DFT results

According to HSE06 on r2SCAN geometries, a Ga atom (bonded to 4 O; 3.93 Å from the defect) at an O vacancy (charge +2; the missing O was bonded to 1 In, 1 Ga and 1 Zn; nearest metals In at 2.3 Å, Zn at 2.4 Å, Ga at 2.7 Å, Zn at 2.9 Å and Zn at 3.5 Å) in low-density non-crystalline InGaZnO₄ (mass density 4.75 g/cm³) (remark: such values missed their lab check; a learned potential made the glass; includes a lasting rearrangement of the glass) has a gallium-71 quadrupolar coupling C_Q of -25.9 MHz. According to DFT (r2SCAN), a Ga atom (with a share of the trapped electrons; neighbours O at 1.84, 1.89 and 1.94 Å; nearest metal Ga at 2.46 Å; 1.8 Å from the defect) at an O vacancy holding one H (charge -1; as H on metal; the missing O was bonded to 3 Ga; nearest metals Ga at 1.3 Å, Ga at 1.8 Å, Ga at 2.5 Å, Ga at 3.0 Å and Ga at 3.1 Å) in amorphous Ga2O3 (remark: such values missed their lab check; a learned potential made the glass; metals trap two of the electrons, and in HSE06 such forms are almost never as stable as charge +1) has a gallium-71 quadrupolar coupling C_Q of -31.5 MHz and an EFG asymmetry parameter η of 0.19.